First-principles data

1. 4H-SiC in P63mc, Na on C's site, 4H polytype, hexagonal (h) C site, charge +3, Na relaxed off the site, like an interstitial beside a vacancy, no free-carrier scattering, 1e20 defects/cm³: HSE06 (partly with r²SCAN force constants) + T-matrix and Boltzmann transport (remark: the same calculation in r2SCAN missed its lab check on dopants that give free carriers; the defect's scattering is probably a little low; from a small supercell, whose images affect the defect strongly) mean phonon scattering rate at 2 THz due solely to defect-induced IFC changes 3.8 ns⁻¹, mean phonon scattering rate at 3 THz due solely to defect-induced IFC changes 360 ns⁻¹, mean phonon scattering rate at 4 THz due solely to defect-induced IFC changes 140 ns⁻¹, mean phonon scattering rate at 6 THz due solely to defect-induced IFC changes 60 ns⁻¹, mean phonon scattering rate at 8 THz due solely to defect-induced IFC changes 150 ns⁻¹, mean phonon scattering rate at 12 THz due solely to defect-induced IFC changes 150 ns⁻¹
2. β-silicon nitride, In incorporated on the Si sublattice, q = -3, In relaxed off-site to a vacancy–interstitial-like geometry, no electron–phonon scattering, defect density 1e20 cm⁻³: HSE06 (partly with r²SCAN force constants) + T-matrix and Boltzmann transport (remark: the same calculation in r2SCAN missed its lab check on dopants that give free carriers; the defect's scattering is probably a little low; this method makes the pure crystal's conductivity far too high) mean phonon scattering rate at 2 THz due solely to defect-induced IFC changes 0.90 ns⁻¹, mean phonon scattering rate at 3 THz due solely to defect-induced IFC changes 14 ns⁻¹, mean phonon scattering rate at 4 THz due solely to defect-induced IFC changes 24 ns⁻¹, mean phonon scattering rate at 6 THz due solely to defect-induced IFC changes 160 ns⁻¹, mean phonon scattering rate at 8 THz due solely to defect-induced IFC changes 200 ns⁻¹, mean phonon scattering rate at 12 THz due solely to defect-induced IFC changes 210 ns⁻¹
3. beta-gallium oxide in #12, As incorporated on the O sublattice, 3-coordinated O site shared by two Ga tetrahedra, net charge +1, phonon–carrier scattering omitted, N_defect = 1×10^20 cm^-3: r²SCAN + T-matrix and Boltzmann transport (remark: this method missed its lab check on dopants that give free carriers; the defect's scattering is probably a little low; the longest shear waves are probably too slow) mean phonon scattering rate at 1 THz due solely to defect-induced IFC changes 0.38 ns⁻¹
4. cubic gallium phosphide, Si incorporated on the P sublattice, N_defect = 1e20 cm^-3, charge state -1, free-carrier scattering omitted: PBEsol (partly with r²SCAN force constants) + T-matrix and Boltzmann transport (remark: the same calculation in r2SCAN missed its lab check on dopants that give free carriers; the defect's scattering is probably a little low) mean phonon scattering rate at 0.5 THz due solely to defect-induced IFC changes 0.0013 ns⁻¹, mean phonon scattering rate at 1 THz due solely to defect-induced IFC changes 0.026 ns⁻¹, mean phonon scattering rate at 1.5 THz due solely to defect-induced IFC changes 0.20 ns⁻¹, mean phonon scattering rate at 2 THz due solely to defect-induced IFC changes 1.6 ns⁻¹, mean phonon scattering rate at 3 THz due solely to defect-induced IFC changes 24 ns⁻¹
5. diamond-cubic Ge in Fd-3m, Se on Ge's site, charge +1, 1 unpaired electron, no free-carrier scattering, 1e20 defects/cm³: r²SCAN + T-matrix and Boltzmann transport (remark: this method missed its lab check on dopants that give free carriers; leaves out scattering by the defect's spin or reorientation; sensitive to a small gap between the defect's levels) mean phonon scattering rate at 0.5 THz due solely to defect-induced IFC changes 0.098 ns⁻¹, mean phonon scattering rate at 1 THz due solely to defect-induced IFC changes 1.9 ns⁻¹, mean phonon scattering rate at 1.5 THz due solely to defect-induced IFC changes 17 ns⁻¹, mean phonon scattering rate at 2 THz due solely to defect-induced IFC changes 66 ns⁻¹, mean phonon scattering rate at 3 THz due solely to defect-induced IFC changes 28 ns⁻¹, mean phonon scattering rate at 4 THz due solely to defect-induced IFC changes 27 ns⁻¹
6. wurtzite gallium nitride, Se incorporated on the N sublattice, N_defect = 1e20 cm^-3, charge state +1, free-carrier scattering omitted: HSE06 (partly with r²SCAN force constants) + T-matrix and Boltzmann transport (remark: the same calculation in r2SCAN missed its lab check on dopants that give free carriers; the defect's scattering is probably a little low) mean phonon scattering rate at 1 THz due solely to defect-induced IFC changes 0.025 ns⁻¹, mean phonon scattering rate at 1.5 THz due solely to defect-induced IFC changes 0.15 ns⁻¹, mean phonon scattering rate at 2 THz due solely to defect-induced IFC changes 0.58 ns⁻¹, mean phonon scattering rate at 3 THz due solely to defect-induced IFC changes 6.6 ns⁻¹, mean phonon scattering rate at 4 THz due solely to defect-induced IFC changes 80 ns⁻¹, mean phonon scattering rate at 6 THz due solely to defect-induced IFC changes 51 ns⁻¹
7. zinc-blende BP in F-43m, C on B's site, neutral, 1 unpaired electron, 1e20 defects/cm³: PBEsol (partly with r²SCAN force constants) + T-matrix and Boltzmann transport (remark: the same calculation in r2SCAN missed its lab check; leaves out scattering by the defect's spin or reorientation; from a small supercell, whose images affect the defect strongly; sensitive to a small gap between the defect's levels) mean phonon scattering rate at 1.5 THz due solely to defect-induced IFC changes 0.0067 ns⁻¹, mean phonon scattering rate at 2 THz due solely to defect-induced IFC changes 0.021 ns⁻¹, mean phonon scattering rate at 3 THz due solely to defect-induced IFC changes 0.11 ns⁻¹, mean phonon scattering rate at 4 THz due solely to defect-induced IFC changes 0.37 ns⁻¹, mean phonon scattering rate at 6 THz due solely to defect-induced IFC changes 2.8 ns⁻¹, mean phonon scattering rate at 8 THz due solely to defect-induced IFC changes 7.0 ns⁻¹
8. MgO in Fm-3m, As on O's site, neutral, 1 unpaired electron, 1e20 defects/cm³: PBEsol (partly with r²SCAN force constants) + T-matrix and Boltzmann transport (remark: the same calculation in r2SCAN missed its lab check; leaves out scattering by the defect's spin or reorientation; sensitive to a small gap between the defect's levels) mean phonon scattering rate at 2 THz due solely to defect-induced IFC changes 2.7 ns⁻¹, mean phonon scattering rate at 3 THz due solely to defect-induced IFC changes 21 ns⁻¹, mean phonon scattering rate at 4 THz due solely to defect-induced IFC changes 100 ns⁻¹, mean phonon scattering rate at 6 THz due solely to defect-induced IFC changes 420 ns⁻¹, mean phonon scattering rate at 8 THz due solely to defect-induced IFC changes 190 ns⁻¹, mean phonon scattering rate at 12 THz due solely to defect-induced IFC changes 280 ns⁻¹
9. B4 zinc oxide, Ca incorporated on the Zn sublattice, N_defect = 1E+20 cm-3, zero defect charge: r²SCAN + T-matrix and Boltzmann transport (remark: this method missed its lab check; the longest shear waves are probably too slow) mean phonon scattering rate at 0.5 THz due solely to defect-induced IFC changes 0.10 ns⁻¹, mean phonon scattering rate at 1 THz due solely to defect-induced IFC changes 1.3 ns⁻¹
10. diamond cubic silicon in #227, substitutional Ir, uncharged, spin moment 1 μ_B per defect, 1e20 defects per cm³: PBEsol (partly with r²SCAN force constants) + T-matrix and Boltzmann transport (remark: the same calculation in r2SCAN missed its lab check; leaves out scattering by the defect's spin or reorientation; rough, as its electronic state depends on the k-points) mean phonon scattering rate at 1 THz due solely to defect-induced IFC changes 1.2 ns⁻¹, mean phonon scattering rate at 1.5 THz due solely to defect-induced IFC changes 9.6 ns⁻¹, mean phonon scattering rate at 2 THz due solely to defect-induced IFC changes 78 ns⁻¹, mean phonon scattering rate at 3 THz due solely to defect-induced IFC changes 110 ns⁻¹, mean phonon scattering rate at 4 THz due solely to defect-induced IFC changes 89 ns⁻¹, mean phonon scattering rate at 6 THz due solely to defect-induced IFC changes 84 ns⁻¹
11. zinc blende aluminum phosphide, F incorporated on the P sublattice, charge state 0, off-center F resembling a vacancy-interstitial pair, defect density 1e20 cm⁻³: r²SCAN + T-matrix and Boltzmann transport (remark: this method missed its lab check) mean phonon scattering rate at 1 THz due solely to defect-induced IFC changes 0.31 ns⁻¹, mean phonon scattering rate at 1.5 THz due solely to defect-induced IFC changes 2.1 ns⁻¹, mean phonon scattering rate at 2 THz due solely to defect-induced IFC changes 12 ns⁻¹, mean phonon scattering rate at 3 THz due solely to defect-induced IFC changes 160 ns⁻¹, mean phonon scattering rate at 4 THz due solely to defect-induced IFC changes 99 ns⁻¹, mean phonon scattering rate at 6 THz due solely to defect-induced IFC changes 120 ns⁻¹
12. diamond (carbon), substitutional O, charge q = 0, 2S = 2, n_def = 1×10²⁰ cm⁻³: HSE06 (partly with r²SCAN force constants) + T-matrix and Boltzmann transport (remark: the same calculation in r2SCAN missed its lab check; leaves out scattering by the defect's spin or reorientation; from a small supercell, whose images affect the defect strongly) mean phonon scattering rate at 4 THz due solely to defect-induced IFC changes 0.26 ns⁻¹, mean phonon scattering rate at 6 THz due solely to defect-induced IFC changes 1.5 ns⁻¹, mean phonon scattering rate at 8 THz due solely to defect-induced IFC changes 5.7 ns⁻¹, mean phonon scattering rate at 12 THz due solely to defect-induced IFC changes 61 ns⁻¹, mean phonon scattering rate at 16 THz due solely to defect-induced IFC changes 160 ns⁻¹, mean phonon scattering rate at 24 THz due solely to defect-induced IFC changes 100 ns⁻¹
13. BN in F-43m, P on B's site, charge +1, 1 unpaired electron, no free-carrier scattering, 1e20 defects/cm³: HSE06 (partly with r²SCAN force constants) + T-matrix and Boltzmann transport (remark: the same calculation in r2SCAN missed its lab check on dopants that give free carriers; the defect's scattering is probably a little low; leaves out scattering by the defect's spin or reorientation) mean phonon scattering rate at 3 THz due solely to defect-induced IFC changes 0.043 ns⁻¹, mean phonon scattering rate at 4 THz due solely to defect-induced IFC changes 0.14 ns⁻¹, mean phonon scattering rate at 6 THz due solely to defect-induced IFC changes 0.78 ns⁻¹, mean phonon scattering rate at 8 THz due solely to defect-induced IFC changes 2.8 ns⁻¹, mean phonon scattering rate at 12 THz due solely to defect-induced IFC changes 23 ns⁻¹, mean phonon scattering rate at 16 THz due solely to defect-induced IFC changes 74 ns⁻¹
14. B3 aluminum arsenide, Sb incorporated on the Al sublattice, N_defect = 1e20 cm^-3, charge state +2, free-carrier scattering omitted: r²SCAN + T-matrix and Boltzmann transport (remark: this method missed its lab check on dopants that give free carriers; the defect's scattering is probably a little low) mean phonon scattering rate at 0.5 THz due solely to defect-induced IFC changes 0.0038 ns⁻¹, mean phonon scattering rate at 1 THz due solely to defect-induced IFC changes 0.099 ns⁻¹, mean phonon scattering rate at 1.5 THz due solely to defect-induced IFC changes 0.64 ns⁻¹, mean phonon scattering rate at 2 THz due solely to defect-induced IFC changes 2.9 ns⁻¹, mean phonon scattering rate at 3 THz due solely to defect-induced IFC changes 44 ns⁻¹, mean phonon scattering rate at 4 THz due solely to defect-induced IFC changes 22 ns⁻¹
15. zinc blende Ge0.5Si0.5 in #216, B incorporated on the Ge sublattice, ordered structure, -1 charge state, defect concentration 1×10²⁰ cm⁻³, electron-phonon scattering neglected: r²SCAN + T-matrix and Boltzmann transport (remark: this method missed its lab check on dopants that give free carriers; the real, disordered material conducts heat much less well) mean phonon scattering rate at 0.5 THz due solely to defect-induced IFC changes 0.0010 ns⁻¹, mean phonon scattering rate at 1 THz due solely to defect-induced IFC changes 0.019 ns⁻¹, mean phonon scattering rate at 1.5 THz due solely to defect-induced IFC changes 0.13 ns⁻¹, mean phonon scattering rate at 2 THz due solely to defect-induced IFC changes 0.69 ns⁻¹, mean phonon scattering rate at 3 THz due solely to defect-induced IFC changes 15 ns⁻¹, mean phonon scattering rate at 4 THz due solely to defect-induced IFC changes 39 ns⁻¹
16. wurtzite aluminum nitride in #186, Zn incorporated on the Al sublattice, N_defect = 1e20 cm^-3, charge state -1, free-carrier scattering omitted: PBEsol (partly with r²SCAN force constants) + T-matrix and Boltzmann transport (remark: the same calculation in r2SCAN missed its lab check on dopants that give free carriers; the defect's scattering is probably a little low) mean phonon scattering rate at 2 THz due solely to defect-induced IFC changes 0.089 ns⁻¹, mean phonon scattering rate at 3 THz due solely to defect-induced IFC changes 0.48 ns⁻¹, mean phonon scattering rate at 4 THz due solely to defect-induced IFC changes 1.8 ns⁻¹, mean phonon scattering rate at 6 THz due solely to defect-induced IFC changes 35 ns⁻¹, mean phonon scattering rate at 8 THz due solely to defect-induced IFC changes 62 ns⁻¹, mean phonon scattering rate at 12 THz due solely to defect-induced IFC changes 56 ns⁻¹
17. ZB indium arsenide, B incorporated on the As sublattice, N_defect = 1e20 cm^-3, charge state -2, free-carrier scattering omitted: r²SCAN + T-matrix and Boltzmann transport (remark: this method missed its lab check on dopants that give free carriers; the defect's scattering is probably a little low; the host's gap nearly or wholly closes in this functional) mean phonon scattering rate at 0.5 THz due solely to defect-induced IFC changes 0.028 ns⁻¹, mean phonon scattering rate at 1 THz due solely to defect-induced IFC changes 0.93 ns⁻¹, mean phonon scattering rate at 1.5 THz due solely to defect-induced IFC changes 21 ns⁻¹, mean phonon scattering rate at 2 THz due solely to defect-induced IFC changes 53 ns⁻¹
18. zinc blende gallium arsenide, Ca incorporated on the Ga sublattice, N_defect = 1e20 cm^-3, charge state -1, free-carrier scattering omitted: r²SCAN + T-matrix and Boltzmann transport (remark: this method missed its lab check on dopants that give free carriers; the defect's scattering is probably a little low) mean phonon scattering rate at 0.5 THz due solely to defect-induced IFC changes 0.22 ns⁻¹, mean phonon scattering rate at 1 THz due solely to defect-induced IFC changes 11 ns⁻¹, mean phonon scattering rate at 1.5 THz due solely to defect-induced IFC changes 83 ns⁻¹, mean phonon scattering rate at 2 THz due solely to defect-induced IFC changes 99 ns⁻¹, mean phonon scattering rate at 3 THz due solely to defect-induced IFC changes 58 ns⁻¹, mean phonon scattering rate at 4 THz due solely to defect-induced IFC changes 5.0 ns⁻¹
19. α-Al2O3 in R-3c, H on O's site, charge +1, no free-carrier scattering, 1e20 defects/cm³: HSE06 (partly with r²SCAN force constants) + T-matrix and Boltzmann transport (remark: the same calculation in r2SCAN missed its lab check on dopants that give free carriers; the defect's scattering is probably a little low) mean phonon scattering rate at 2 THz due solely to defect-induced IFC changes 0.28 ns⁻¹, mean phonon scattering rate at 3 THz due solely to defect-induced IFC changes 1.6 ns⁻¹, mean phonon scattering rate at 4 THz due solely to defect-induced IFC changes 5.7 ns⁻¹, mean phonon scattering rate at 6 THz due solely to defect-induced IFC changes 68 ns⁻¹, mean phonon scattering rate at 8 THz due solely to defect-induced IFC changes 78 ns⁻¹, mean phonon scattering rate at 12 THz due solely to defect-induced IFC changes 83 ns⁻¹
20. rhombohedral indium gallium zinc oxide in #160, Pt incorporated on the In sublattice, ordered structure, +1 charge state, defect concentration 1×10²⁰ cm⁻³, electron-phonon scattering neglected: PBEsol (partly with r²SCAN force constants) + T-matrix and Boltzmann transport (remark: the same calculation in r2SCAN missed its lab check on dopants that give free carriers; the defect's scattering is probably a little low; the real, disordered material conducts heat much less well) mean phonon scattering rate at 0.5 THz due solely to defect-induced IFC changes 0.0093 ns⁻¹, mean phonon scattering rate at 1 THz due solely to defect-induced IFC changes 0.14 ns⁻¹, mean phonon scattering rate at 1.5 THz due solely to defect-induced IFC changes 0.77 ns⁻¹, mean phonon scattering rate at 2 THz due solely to defect-induced IFC changes 4.2 ns⁻¹, mean phonon scattering rate at 3 THz due solely to defect-induced IFC changes 23 ns⁻¹, mean phonon scattering rate at 4 THz due solely to defect-induced IFC changes 53 ns⁻¹
21. tetragonal rutile tin dioxide, Sb incorporated on the Sn sublattice, N_defect = 1e20 cm^-3, charge state +1, free-carrier scattering omitted: HSE06 (partly with r²SCAN force constants) + T-matrix and Boltzmann transport (remark: the same calculation in r2SCAN missed its lab check on dopants that give free carriers; the defect's scattering is probably a little low) mean phonon scattering rate at 1.5 THz due solely to defect-induced IFC changes 0.061 ns⁻¹, mean phonon scattering rate at 2 THz due solely to defect-induced IFC changes 0.23 ns⁻¹, mean phonon scattering rate at 3 THz due solely to defect-induced IFC changes 2.8 ns⁻¹, mean phonon scattering rate at 4 THz due solely to defect-induced IFC changes 8.5 ns⁻¹, mean phonon scattering rate at 6 THz due solely to defect-induced IFC changes 22 ns⁻¹, mean phonon scattering rate at 8 THz due solely to defect-induced IFC changes 51 ns⁻¹
22. zinc-blende InP in F-43m, Be on In's site, charge -1, no free-carrier scattering, 1e20 defects/cm³: r²SCAN + T-matrix and Boltzmann transport (remark: this method missed its lab check on dopants that give free carriers; the defect's scattering is probably a little low) mean phonon scattering rate at 0.5 THz due solely to defect-induced IFC changes 0.011 ns⁻¹, mean phonon scattering rate at 1 THz due solely to defect-induced IFC changes 0.33 ns⁻¹, mean phonon scattering rate at 1.5 THz due solely to defect-induced IFC changes 3.6 ns⁻¹, mean phonon scattering rate at 2 THz due solely to defect-induced IFC changes 29 ns⁻¹, mean phonon scattering rate at 3 THz due solely to defect-induced IFC changes 28 ns⁻¹
23. wurtzite indium nitride, O incorporated on the N sublattice, N_defect = 1e20 cm^-3, charge state +1, free-carrier scattering omitted: HSE06 (partly with r²SCAN force constants) + T-matrix and Boltzmann transport (remark: the same calculation in r2SCAN missed its lab check on dopants that give free carriers; the defect's scattering is probably a little low) mean phonon scattering rate at 0.5 THz due solely to defect-induced IFC changes 0.0010 ns⁻¹, mean phonon scattering rate at 1 THz due solely to defect-induced IFC changes 0.024 ns⁻¹, mean phonon scattering rate at 1.5 THz due solely to defect-induced IFC changes 0.16 ns⁻¹, mean phonon scattering rate at 2 THz due solely to defect-induced IFC changes 0.72 ns⁻¹, mean phonon scattering rate at 3 THz due solely to defect-induced IFC changes 10 ns⁻¹, mean phonon scattering rate at 4 THz due solely to defect-induced IFC changes 8.6 ns⁻¹
24. bixbyite indium oxide, Ti incorporated on the In sublattice, 1 × 10²⁰ cm⁻³ defects in the +1 charge state on C2 indium sites, excluding phonon scattering by free carriers: r²SCAN + T-matrix and Boltzmann transport (remark: this method missed its lab check on dopants that give free carriers; the defect's scattering is probably a little low) mean phonon scattering rate at 0.5 THz due solely to defect-induced IFC changes 0.0081 ns⁻¹, mean phonon scattering rate at 1 THz due solely to defect-induced IFC changes 0.15 ns⁻¹, mean phonon scattering rate at 1.5 THz due solely to defect-induced IFC changes 0.82 ns⁻¹, mean phonon scattering rate at 2 THz due solely to defect-induced IFC changes 3.1 ns⁻¹, mean phonon scattering rate at 3 THz due solely to defect-induced IFC changes 19 ns⁻¹, mean phonon scattering rate at 4 THz due solely to defect-induced IFC changes 29 ns⁻¹